First-principles data

Formula & Case & Functional & Remark & Thermochemical reaction threshold ΔE(0 K) [eV] \\
\hline
the gas-phase ion-pair formation e⁻ + WCl5(NHMe) → WCl4(NHMe)⁺ + Cl⁻ + e⁻ & - & ωB97M-V//ωB97X-D3(BJ) & not checked against measurements & 6.57 \\
the gas-phase dissociative ionization e⁻ + YEtCl2 → YCl2 + C2H5⁺ + 2 e⁻ & - & PBE0-D3(BJ)//ωB97X-D3(BJ) & not checked against measurements & 10.87 \\
the gas-phase dissociative electron attachment e⁻ + CoCl2(OH2) → CoCl(OH2)⁻ (as loosely held pieces) + Cl & - & B2GP-PLYP-D3(BJ)//ωB97X-D3(BJ) & not checked against measurements; a ground state's spin is unsure & 3.20 \\
gas-phase dissociative electron attachment e⁻ + CMe4 → CH2tBu + H⁻ & parent molecule: neopentane & CCSD(T)//ωB97X-D3(BJ) & not checked against measurements & 3.63 \\
the gas-phase ion-pair formation e⁻ + EtCHO → CH2CH2CHO⁺ (much stretched) + H⁻ + e⁻ & parent molecule: propanal & B2GP-PLYP-D3(BJ)//ωB97X-D3(BJ) & not checked against measurements; DFT may falsely share the charge between the ion's pieces & 11.79 \\
H⁺ fragment ion production via e⁻ + MgH(OH) → Mg(OH) + H⁺ + 2e⁻ in the gas phase & - & B2GP-PLYP-D3(BJ)//ωB97X-D3(BJ) & not checked against measurements & 16.43 \\
dissociative ionization of gaseous ZrCl3(NH2) to ZrCl3⁺ + NH2 + 2e⁻ by electron impact & - & ωB97M-V//ωB97X-D3(BJ) & not checked against measurements & 12.12 \\
the gas-phase dissociative ionization e⁻ + AlMe2(hfac) → AlMe(hfac)⁺ + CH3 + 2 e⁻ & hfac: hexafluoroacetylacetonato & PBE0-D3(BJ)//ωB97X-D3(BJ) & not checked against measurements & 9.50 \\
gas-phase dissociative ionization e⁻ + Hf(MeCp)2Me → Hf(MeCp)Me⁺ + MeCp + 2 e⁻ & - & B2GP-PLYP-D3(BJ)//ωB97X-D3(BJ) & not checked against measurements & 10.76 \\
S⁺ + Mg + 2e⁻ channel in the electron ionization of gas-phase MgS & - & B2GP-PLYP-D3(BJ)//ωB97X-D3(BJ) & not checked against measurements & 12.34 \\
electron-impact ion-pair formation from gas-phase C2F3Br giving rearranged CFBrCF⁺ and F⁻ & parent molecule: bromotrifluoroethylene & B2GP-PLYP-D3(BJ)//ωB97X-D3(BJ) & not checked against measurements; a ground state's spin is unsure & 11.48 \\
gas-phase DEA channel Fe(C2H4)(CO)4 + e⁻ → Fe(C2H4)(CO)3⁻ + CO & - & PBE0-D3(BJ)//ωB97X-D3(BJ) & not checked against measurements; the double hybrid and the other functionals disagree & -0.57 \\